rhombohedral Ba2AgO6I (R-3), neutral V_Ba defect, 40 atoms per supercell by r2SCAN+D3(BJ)-ATM (remark: doubtful: the moment doesn't fit the electron count, so bands are partly filled on this k-mesh) → computed largest energy gap near the Fermi level 1.046 eV, computed HOMO-LUMO gap 0.000 eV